DFT results

DFT (PBEsol) predicts that Ge1 P2 in Pa-3 has an energy of formation of 0.01 eV/atom.
DFT (PBEsol) gives Mo2 V5 in I4/mmm a lowest optical phonon at the zone centre (negative if imaginary) of 48.29 cm⁻¹.
SevenNet-l3i5 (machine-learned potential) predicts that PbCd5Se6 in C2/m has a bulk modulus of 57 GPa.
DFT (LDA) predicts that Ga1 In1 Se2 Te1 in Cm has an energy of formation of -0.41 eV/atom.
r²SCAN+D3(BJ)-ATM gives Al1 Nb1 in Fd-3m (remark: doubtful) a mean Fermi velocity of 4.546 10⁵ m/s.
EAM (force field) gives Mo2 Ti1 in Cmcm a volume of 16.1 Å³/atom.
DFT (r2SCAN) gives Al7 Cu1 in Fm-3m a volume of 15.3 Å³/atom.
HISS gives Ga3 N1 P2 in Pmm2 a computed smallest direct gap of 0.651 eV.